Calculated properties

FePt2Ni (I-4m2) was studied in PET-OMat-S (machine-learned potential), where its single-crystal elastic constant C44 equals 120.0 GPa, its VRH Poisson's ratio equals 0.304, its longitudinal sound velocity vl (polycrystalline) equals 4.548 km s⁻¹, its transverse acoustic velocity vT in polycrystalline form equals 2.416 km s⁻¹ and its Debye temperature (elastic) equals 339.8 K. A sheet of WMoSeTe3 (Pmn21) (2-layer stack) was studied in MVS (remark: doubtful), where its directionally averaged hole effective mass (harmonic mean) equals 0.562 m_e. YRh2Zn4 (P42/mnm) was studied in PET-MAD-S 1.6 (machine-learned potential), where its E_form equals -0.53 eV/atom. A neutral Nb-on-Zn antisite in Nb2Rh9Zn (P4/mmm) (48-atom cell) was studied in DFT-PBEsol, where its DOS within ~0.4 eV of EF equals 0.800 states/eV per atom. Within DFT (LDA), Sn3Ge3Se4Te2 (Cm) is found to have a computed largest gap near EF of 0.257 eV and a computed gap between the highest occupied and lowest unoccupied levels of 0.257 eV. Within r2SCAN+SOC, ScAuIn5 (P4/mmm) is found to have a DOS within ~0.4 eV of EF of 0.416 states/eV per atom. Within DD-r2SCANH, Sn2BO3Cl (P321) is found to have a computed Eg of 4.39 eV. Within hybrid DFT (HSE06), a Ga substitutional on Zn in Cd2Zn2Se3Te (C2) (doped with 25% gallium) is found to have a computed largest gap near EF of 1.164 eV and a computed gap between the highest occupied and lowest unoccupied levels of 0.000 eV. Within rMGGAC, Pt substituting for Ir in Nb3Ir (Pm-3n) (12.5% Pt) is found to have a DOS within ~0.4 eV of EF of 0.736 states/eV per atom. A neutral Fe-on-B antisite (site 1 of 2) in iron pyroborate (P-1) (simulation box of 36 atoms) was studied in DFT-PBEsol, where its DOS within ~0.4 eV of EF equals 0.346 states/eV per atom, its spin polarisation near the Fermi level equals -81.89 %, its total spin magnetic moment of the cell equals 37 μ_B and its highest spin moment of any atom equals 3.578 μ_B. A (100) slab of V7Pt (I4/mmm) (d_slab = 8.4 Å) was studied in DFT (r2SCAN), where its DOS within ~0.2 eV of EF equals 1.019 states/eV per atom. AgAu3Hg4Se2S2 (P1) was studied in PET-MAD-S 1.6 (machine-learned potential) (remark: doubtful: it relaxed to a cell whose proportions differ from the given one's by over 8%), where its transverse acoustic velocity vT in polycrystalline form equals 0.705 km s⁻¹ and its Debye temperature (elastic) equals 80.60 K.